Within SevenNet-l3i5 (machine-learned potential), FeCo₂Pd in P2/m, No. 10 is found to have an average volume per atom of 12.6 Å³ per atom.
Within GGA-PBE, ScAlIn₂O₆ in R3, No. 146 (-4.5% [0001] uniaxial strain) (remark: doubtful) is found to have a hole conductivity effective mass (directional harmonic mean) of 3.095 mₑ.
Zn3InGaO6 in R3m (+2% uniaxial strain along [0001]) was studied in MACE-MPA-0 (machine-learned potential), where its average volume per atom equals 12.4 Å³ per atom.
Nd₂O₂Se (neodymium oxyselenide) in P3̄m1, No. 164 (+2% biaxial strain parallel to (0001), zero out-of-plane strain) was studied in GGA-PBE, where its magnetic moment equals 1.20 μ_B/atom.
Within DFT-LDA, Na₂SnO₃ (disodium tin trioxide) in Cmcm, No. 63 is found to have a CBM effective mass of 0.38 mₑ.
A sheet of InGaSe2 (on the lattice of InGaS2) was studied in PBE0@PBE (remark: doubtful), where its ionisation energy equals 6.44 eV.
Mg₅ZnSe₆ in R3, No. 146 was studied in DFT-LDA, where its hole conductivity effective mass (directional harmonic mean) equals 0.419 mₑ.
Within r2SCAN+D3(BJ)+SOC, ordered W₀.₅Mo₀.₅S₂ in P3̄m1, No. 164 (-0.5% (0001) biaxial strain) is found to have an average volume per atom of 17.8 Å³ per atom.
ScInAl2N4 in P3m1 (at 4.5 GPa) was studied in r2SCAN meta-GGA (remark: without LO-TO splitting), where its top zone-centre optical mode equals 798 cm^-1.
Within GGA-PBEsol, a two-dimensional structure of ScSbI₆ is found to have an ionisation energy of 6.11 eV.
Within GGA-PBE, Rb₅Ag₃ in P3m1, No. 156 is found to have a heat of formation of 0.09 eV per atom.
Within r2SCAN meta-GGA, TiGeSiO₆ in P2, No. 3 (-1% (001) biaxial strain) (remark: doubtful) is found to have a CBM effective mass of 3.17 mₑ.
VO₂ (vanadium(IV) oxide) in Fm3̄m, No. 225 was studied in PET-OMat-S (machine-learned potential), where its min. optical phonon freq. at Γ (imag. as negative) equals 343.7 cm^-1.
1T-titanium(IV) telluride in P3̄m1, No. 164 was studied in PBE+D3(BJ), where its average DOS within approximately ±0.2 eV of the Fermi level equals 0.474 states/eV per atom and its Fermi-surface average of vF equals 4.586 10⁵ m/s.
Within PET-OMat-S (machine-learned potential), ordered Mg₀.₅Zn₀.₅Se in Pmn2₁, No. 31 is found to have an average volume per atom of 25.3 Å³ per atom.
HfSnTe4 in I-4 (+1.2% biaxial strain in the (001) plane) was studied in CHGNet 0.3.0 (machine-learned potential), where its average volume per atom equals 41.9 Å³ per atom.